According to DFT-r2SCAN, a neutral B interstitial in SrPd4Si2 (space group P42/mnm) (28-atom cell) has a mean density of states in a window of roughly ±0.4 eV centred on EF of 0.424 states/eV per atom.

According to DFT-r2SCAN, Nb-site Ga in β-W-type Nb₃In (1 out of 24) has a mean density of states in a window of roughly ±0.4 eV centred on EF of 1.018 states/eV per atom.

At the DFT-r2SCAN level, the neutral Ba vacancy in BaPtIrGe₂ (space group #119) (25-atom simulation cell) shows a mean density of states in a window of roughly ±0.4 eV centred on EF of 0.300 states/eV per atom.

According to DFT-PBEsol, a neutral Br self-interstitial in YbBi₂O₄Br (space group #123) (32-atom simulation cell) (remark: doubtful: two programs disagree under PBEsol) has a mean density of states in a window of roughly ±0.4 eV centred on EF of 0.432 states/eV per atom.

At the optB88-vdW level, Ru-site P in RuO₂ (ruthenium dioxide) (space group #136) (x_P = 25%) shows a mean density of states in a window of roughly ±0.4 eV centred on EF of 0.373 states/eV per atom.

At the vdW-DF3-opt1 level, a 2D form of TiSbSe₄ shows a mean density of states in a window of roughly ±0.4 eV centred on EF of 0.357 states/eV per atom.

At the DFT-HSE06 level, the neutral Zr vacancy in Sr₂ScZrO₆ (space group #14) (40-atom simulation cell) shows a mean density of states in a window of roughly ±0.4 eV centred on EF of 0.683 states/eV per atom.

At the DFT (LDA) level, Ag₃SiTe₄ (space group #121) shows a mean density of states in a window of roughly ±0.4 eV centred on EF of 0.495 states/eV per atom.

According to DFT-r2SCAN, Co-site Fe (next to 2 Ag, 8 Co and 2 Cu) in Co₆AgCu (space group #12) (1 out of 24) has a mean density of states in a window of roughly ±0.4 eV centred on EF of 0.796 states/eV per atom, a spin polarisation of the electronic states near the Fermi level of -68.51 %, a M_tot per cell of 45.84 Bohr magnetons and a largest single-site spin moment (m_max) of 2.933 Bohr magnetons.

At the DFT-r2SCAN level, Si substituting for C in antiperovskite Co3SnC (space group Pm-3m) (1 in 7) shows a mean density of states in a window of roughly ±0.4 eV centred on EF of 0.573 states/eV per atom, a spin polarisation of the electronic states near the Fermi level of -30.35 %, a M_tot per cell of 16.81 Bohr magnetons and a largest single-site spin moment (m_max) of 1.085 Bohr magnetons.

According to r2SCAN-L, BaCu₄P₂ (space group #12) has a mean density of states in a window of roughly ±0.4 eV centred on EF of 0.354 states/eV per atom.

At the rVV10 level, neutral S on the Se site in W₃VS₆Se₂ (space group #44) (24-atom simulation cell) shows a mean density of states in a window of roughly ±0.4 eV centred on EF of 0.341 states/eV per atom.